- ZnHfN2(11-20) in R-3m, film 6.6 angstroms in thickness: PBEsol IP 4.47 eV
- ScAgGa in P31m, point defect Au_Ag (next to 3 Ga and 6 Sc), 1 in every 9 substituted: MACE-MPA-0 (machine-learned potential) ΔE_sub -1.07 eV
- InGaPSb in Cm, point defect Cd_In (next to 1 P and 3 Sb), 1 in every 9 substituted: r²SCAN+SOC ΔE_sub 0.53 eV
- nine-layer rhombohedral barium ruthenate, point defect In_Ru (site 1 of 2), 1 in every 6 substituted: PBEsol DOS within ~0.4 eV of E_F 0.568 states/eV per atom